Calculated properties

Calculations on dititanium nitride (space group Pmmn) with r2SCAN+SOC yield a density of electronic states g(E) within roughly 0.2 eV on either side of the Fermi level of 0.750 states/eV per atom.
With HSE12s, we obtain for CGeTi2 (space group R3m) a density of electronic states g(E) within roughly 0.2 eV on either side of the Fermi level of 0.329 states/eV per atom and a mean carrier speed at the Fermi energy of 6.151 10⁵ m/s.